Simulation summary

Calculations on a substitutional nitrogen dopant next to a substitutional aluminum dopant in diamond (carbon) (charge -1, spin 1/2, about Cs symmetry, nucleus: C with 4 C at 1.49 to 1.55 Å, 1.49 Å from the atom with the most spin, mean of 2 alike) with HSE06 hybrid DFT yield a ¹³C isotropic hyperfine parameter a_iso of -25.5 MHz, a ¹³C anisotropic hyperfine parameter b (A∥ = a + 2b) of 0.95 MHz, a spin-up minus spin-down electron count in the atom's Voronoi cell of -0.002 electrons, a PAW-sphere s spin population of the atom of -0.004 electrons and a local p-channel spin population (PAW-sphere projection) of -0.016 electrons. With PBEsol on HSE06 geometries, we obtain for Ga on Si's site next to Mg on Si's site in 4H-SiC (P63mc) (4H polytype, charge 0, spin 3/2, on the hexagonal site of Si and the quasi-cubic site of Si, about Cs symmetry, nucleus: C with 3 Si at 1.85 to 1.87 Å and 1 Mg at 2.12 Å, 3.52 Å from the atom with the most spin, mean of 2 alike) a ¹³C isotropic hyperfine parameter a_iso of 6.67 MHz, a ¹³C anisotropic hyperfine parameter b (A∥ = a + 2b) of 9.49 MHz and a spin-up minus spin-down electron count in the atom's Voronoi cell of 0.323 electrons.